Simulation summary

C30H18 [P21/c], at 4 GPa
functional: r2SCAN+rVV10
calculated band-gap energy: 2.35 eV

MgGe<sub>2</sub> [I4/mmm]
functional: RPA@r2SCAN
remark: doubtful: it includes the strain energy of another functional's geometry
ΔE<sub>f</sub>: 0.17 eV/atom

W<sub>3</sub>VSe<sub>3</sub>Te<sub>5</sub> [P3m1]
functional: rev-vdW-DF2
magnetic moment per atom: 0.07 μ_B/atom

V<sub>5</sub>Ir [Cmmm], under 2 GPa
functional: r²SCAN
atomic volume: 13.2 A^3/atom